Calculated properties

crystal; system; method; remark; result
water attack on cluster-modeled SiO2 (SiF3-OSiH3) with Si-O bond rupture in aqueous solution; 4 further explicit waters, in pure water, associative path; PBE0-D3(BJ)/SMD//B3LYP-D4; this method missed its lab check; "complexation free energy at 25 °C (reactant complex minus separated reactants) 29.4 kJ/mol; ΔG_TS1 relative to the sum of the isolated reactants (Si–O bond making, T = 25 °C) 34.8 kJ/mol; G_rel of the 1st intermediate (adduct, T = 25 °C, referenced to separated reactants) 12.0 kJ/mol; G_rel of intermediate 2 (adduct, 25 °C, reference: reactants at infinite separation) 6.6 kJ/mol; Gibbs energy of the third activated complex (breaking of the Si-O bond and transfer of H) minus that of the separated reactants at 25 °C 36.6 kJ/mol; ΔG of the product complex vs. separated reactants (25 °C) 15.0 kJ/mol"
aqueous cleavage of the Si-O bond of Si(OH)3-OC(O)CH3 (a cluster model of deposited SiO2) by F⁻; 3 further explicit waters, etchant at 1 mol/L, associative path; DLPNO-CCSD(T)/CBS//B3LYP-D4 plus ωB97M-V/SMD solvation; this method missed its lab check; "complexation free energy at 25 °C (reactant complex minus separated reactants) 11.7 kJ/mol; ΔG_TS1 relative to the sum of the isolated reactants (Si–F bond making, T = 25 °C) 31.0 kJ/mol; Gibbs free energy of the intermediate (adduct) relative to the separated reactants at 25 °C -9.0 kJ/mol; ΔG‡(TS2) with respect to the separated reactants for Si–O bond scission at 25 °C -2.9 kJ/mol; ΔG of the product complex vs. separated reactants (25 °C) -21.1 kJ/mol"
Ga(OH)2(H2O)-OSn(OH)3 + HF reaction in water (Ga-O cleavage, cluster model of In, Ga, Zn or Sn oxide, e.g. IGZO, ITO); 3 further explicit waters, etchant at 1 mol/L, a path on which the metal first binds the new group; ωB97M-V/SMD//B3LYP-D4; "this method missed its lab check; includes the metal's uptake of water; the metal may hold too few waters; forms with a further bridge, which can be much lower, were left out"; "complexation free energy at 25 °C (reactant complex minus separated reactants) -72.5 kJ/mol; Gibbs free energy of the first transition state (Ga-F bond formation and 3 H transfers) relative to the separated reactants at 25 °C -55.4 kJ/mol; ΔG‡(TS2) with respect to the separated reactants for Ga–O bond scission at 25 °C -58.5 kJ/mol; ΔG of the product complex vs. separated reactants (25 °C) -70.5 kJ/mol"
the aqueous cleavage of the Si-N bond of SiF3-N(SiH3)2 (a cluster model of silicon nitride) by F⁻; 4 further explicit waters, etchant at 1 mol/L, associative path; LC-ωPBE-D3(BJ)/SMD//B3LYP-D4; this method missed its lab check; "complexation free energy at 25 °C (reactant complex minus separated reactants) 36.5 kJ/mol; G_rel of the 1st intermediate (adduct, T = 25 °C, referenced to separated reactants) -24.5 kJ/mol; Gibbs free energy of TS2 (Si–O bond formation) relative to the separated reactants at 25 °C -1.5 kJ/mol; G_rel of intermediate 2 (adduct, 25 °C, reference: reactants at infinite separation) -18.6 kJ/mol; Gibbs free energy change at 25 °C from the separated reactants to the third transition state (3 H transfers) 21.4 kJ/mol; relative Gibbs energy of intermediate 3 (adduct, 25 °C, separated reactants = 0) -33.8 kJ/mol"
wet-chemical oxidation of the Si-H bond of Si(OH)3-H by H2O2 with added HF in aqueous solution; 3 further explicit waters, etchant at 1 mol/L, its parts already together, multistep oxidation; ωB97M-V/C-PCM//B3LYP-D4; this method missed its lab check; "complexation free energy at 25 °C (reactant complex minus separated reactants) 28.3 kJ/mol; Gibbs free energy of the first transition state (Si-O bond formation and H transfer) relative to the separated reactants at 25 °C 65.8 kJ/mol; Gibbs free energy of the intermediate (adduct) relative to the separated reactants at 25 °C 64.8 kJ/mol; ΔG‡ of TS2 for H transfer with O–H formation, Si–H cleavage and O–O cleavage at 25 °C, measured from the separated reactants 118.8 kJ/mol; ΔG of the product complex vs. separated reactants (25 °C) -466.4 kJ/mol"
Si–N bond cleavage in Si(NHSiH3)2(NH2)-NHSiH3 (a silicon nitride cluster model) by OH⁻ with N(CH3)4⁺ in aqueous solution; 3 further explicit waters, etchant at 1 mol/L, its parts already together, associative path; PBE0-D3(BJ)/SMD//B3LYP-D4; this method missed its lab check; "complexation free energy at 25 °C (reactant complex minus separated reactants) 20.4 kJ/mol; ΔG_TS1 relative to the sum of the isolated reactants (Si–O bond making, T = 25 °C) 47.6 kJ/mol; G_rel of the 1st intermediate (adduct, T = 25 °C, referenced to separated reactants) 24.8 kJ/mol; ΔG‡(TS2, H transfer) measured from the separated reactants at 25 °C 40.2 kJ/mol; G_rel of intermediate 2 (adduct, 25 °C, reference: reactants at infinite separation) 41.5 kJ/mol; ΔG of the product complex vs. separated reactants (25 °C) -33.0 kJ/mol"
Hf–O bond cleavage in HfF3-OHf(OH)3 (a cluster model of HfO2) by HCl in aqueous solution; 3 further explicit waters, etchant at 1 mol/L, its parts already together, a path on which the metal first binds the new group; ωB97M-V/C-PCM//B3LYP-D4; "this method missed its lab check; includes the metal's uptake of water; the metal may hold too few waters; forms with a further bridge, which can be much lower, were left out"; "complexation free energy at 25 °C (reactant complex minus separated reactants) -164.3 kJ/mol; ΔG_TS1 relative to the sum of the isolated reactants (Hf–Cl bond making, T = 25 °C) -124.3 kJ/mol; Gibbs free energy of the intermediate (bond intact, new non-water ligand on the metal) relative to the separated reactants at 25 °C -206.9 kJ/mol; ΔG‡(TS2) with respect to the separated reactants for Hf–O bond scission at 25 °C -134.4 kJ/mol; ΔG of the product complex vs. separated reactants (25 °C) -159.1 kJ/mol"
aqueous Si–H hydrolysis on silicon with H3PO4 as promoter (cluster model: Si(SiH3)(OH)2-H); 3 further explicit waters, etchant at 1 mol/L, associative path; PBE0-D3(BJ)/SMD//B3LYP-D4; this method missed its lab check; "complexation free energy at 25 °C (reactant complex minus separated reactants) 6.4 kJ/mol; Gibbs free energy of the intermediate (adduct) relative to the separated reactants at 25 °C 78.5 kJ/mol; Gibbs free energy ΔG at 25 °C of the second transition state, in which the Si–H bond breaks and hydrogen is transferred, referenced to infinitely separated reactants 76.8 kJ/mol; ΔG of the product complex vs. separated reactants (25 °C) -67.6 kJ/mol"
aqueous cleavage of the Si-H bond of SiH(NH2)2-H (a cluster model of hydrogen-rich nitride or polysilazane) by water; 3 further explicit waters, in pure water, associative path; ωB97M-V/SMD//B3LYP-D4; this method missed its lab check; "complexation free energy at 25 °C (reactant complex minus separated reactants) 16.4 kJ/mol; Gibbs free energy of the first transition state (Si-O bond formation and H transfer) relative to the separated reactants at 25 °C 71.2 kJ/mol; G_rel of the 1st intermediate (adduct, T = 25 °C, referenced to separated reactants) 53.8 kJ/mol; G_rel of intermediate 2 (adduct, 25 °C, reference: reactants at infinite separation) -11.6 kJ/mol; Gibbs free energy change at 25 °C from the separated reactants to the third transition state (2 H transfers) 22.3 kJ/mol; relative Gibbs energy of intermediate 3 (adduct, 25 °C, separated reactants = 0) -28.9 kJ/mol"
aqueous oxidation of the Si-Sb bond of SiF3-SbH2 (a cluster model of antimony-doped silicon) by H2O2; 3 further explicit waters, etchant at 1 mol/L, multistep oxidation; ωB97M-V/SMD//B3LYP-D4; this method missed its lab check; "complexation free energy at 25 °C (reactant complex minus separated reactants) 29.9 kJ/mol; Gibbs free energy of the first transition state (Si-O bond formation and H transfer) relative to the separated reactants at 25 °C 38.0 kJ/mol; Gibbs free energy of the intermediate (adduct) relative to the separated reactants at 25 °C 33.9 kJ/mol; ΔG‡ of TS2 measured from the separated reactants at 25 °C (Sb–O formation with Si–Sb and O–O scission and H transfer) 60.1 kJ/mol; ΔG of the product complex vs. separated reactants (25 °C) -420.4 kJ/mol"
the aqueous cleavage of the Si-H bond of SiH2(SiH3)-H (a cluster model of silicon) by acid hydrolysis with H3O⁺; 3 further explicit waters, etchant at 1 mol/L, direct path with no adduct; ωB97M-V/C-PCM//B3LYP-D4; "this method missed its lab check; probably too high, as the hydronium must stay beside the bond"; "complexation free energy at 25 °C (reactant complex minus separated reactants) 40.6 kJ/mol; G(TS) − ΣG(isolated reactants) at 25 °C for Si–O formation and Si–H scission with transfer of 2 H 132.8 kJ/mol"
Ge(OH)F2-OSiH3 + OH⁻ reaction (aqueous, Ge-O cleavage, SiGe oxide cluster model); 3 further explicit waters, etchant at 1 mol/L, associative path; LC-ωPBE-D3(BJ)/SMD//B3LYP-D4; this method missed its lab check; "complexation free energy at 25 °C (reactant complex minus separated reactants) -21.9 kJ/mol; ΔG_TS1 relative to the sum of the isolated reactants (Ge–O bond making, T = 25 °C) -9.7 kJ/mol; G_rel of the 1st intermediate (adduct, T = 25 °C, referenced to separated reactants) -15.4 kJ/mol; Gibbs free energy change from the isolated reactants to the second transition state (involving 2 H transfers) at 25 °C -11.4 kJ/mol; G_rel of intermediate 2 (adduct, 25 °C, reference: reactants at infinite separation) -87.8 kJ/mol; G_rel of the 3rd TS (Ge-O bond-forming step, T = 25 °C, zero at separated reactants) -57.6 kJ/mol"
Ge–Si bond cleavage in GeH2(SiH3)-SiH3 (a cluster model of SiGe) by HF in aqueous solution; 6 further explicit waters, etchant at 1 mol/L, direct path with no adduct; ωB97M-V/C-PCM//B3LYP-D4; this method missed its lab check; "complexation free energy at 25 °C (reactant complex minus separated reactants) 32.9 kJ/mol; free-energy barrier from the separated reactants for Ge–F bond formation and Ge–Si bond cleavage with hydrogen transfer at 25 °C 178.3 kJ/mol; ΔG of the product complex vs. separated reactants (25 °C) 26.7 kJ/mol"
Si-O hydrolysis step in acidic wet etching of low-k OSG (modeled by the Si(CH3)(OH)2-OSiH3 cluster) with aqueous H3O⁺; 1 further explicit water, etchant at 1 mol/L, associative path; PBE0-D3(BJ)/SMD//B3LYP-D4; "this method missed its lab check; with so few waters the separated reactants lie too high, so the etchant seems too reactive"; "complexation free energy at 25 °C (reactant complex minus separated reactants) 15.3 kJ/mol; Gibbs free energy of the first transition state (Si-O bond formation and H transfer) relative to the separated reactants at 25 °C 78.4 kJ/mol; Gibbs free energy of the intermediate (adduct) relative to the separated reactants at 25 °C 79.0 kJ/mol; Gibbs free energy ΔG at 25 °C of the second transition state, in which the Si–O bond breaks and H is transferred, referenced to infinitely separated reactants 82.4 kJ/mol; ΔG of the product complex vs. separated reactants (25 °C) 38.4 kJ/mol"
H3O⁺-assisted cleavage of the W–N bond in WO2(OH)-NHWO2OH (a model cluster for the oxidized tungsten nitride surface) by HF in water; 3 further explicit waters, etchant at 1 mol/L, its parts already together, a path on which the metal first binds the new group; ωB97M-V/C-PCM//B3LYP-D4; "this method missed its lab check; includes the metal's uptake of water; the metal may hold too few waters; forms with a further bridge, which can be much lower, were left out"; "complexation free energy at 25 °C (reactant complex minus separated reactants) -76.9 kJ/mol; Gibbs free energy of the first transition state (W-F bond formation and H transfer) relative to the separated reactants at 25 °C -63.8 kJ/mol; Gibbs free energy of the intermediate (bond intact, new non-water ligand on the metal) relative to the separated reactants at 25 °C -102.8 kJ/mol; ΔG‡(TS2) with respect to the separated reactants for W–N bond scission at 25 °C -79.5 kJ/mol; ΔG of the product complex vs. separated reactants (25 °C) -182.1 kJ/mol"
Ge–Ge bond-breaking reaction of NH4⁺/HF2⁻ with GeH(OH)2-GeH3, a cluster model for germanium, in water; 3 further explicit waters, etchant at 1 mol/L, its parts already together, associative path; ωB97M-V/SMD//B3LYP-D4; this method missed its lab check; "complexation free energy at 25 °C (reactant complex minus separated reactants) 18.3 kJ/mol; ΔG_TS1 relative to the sum of the isolated reactants (Ge–F bond making, T = 25 °C) 44.2 kJ/mol; G_rel of the 1st intermediate (adduct, T = 25 °C, referenced to separated reactants) 39.6 kJ/mol; Gibbs free energy of TS2 (Ge–Ge bond cleavage) relative to the separated reactants at 25 °C 132.7 kJ/mol; relative free energy of the bond-cleaved second intermediate bearing a new group on its center (25 °C, sum of isolated reactants set to zero) 124.9 kJ/mol; Gibbs energy ΔG of transition state 3 (hydrogen transfer step) with respect to infinitely separated reactants at 25 °C 126.2 kJ/mol"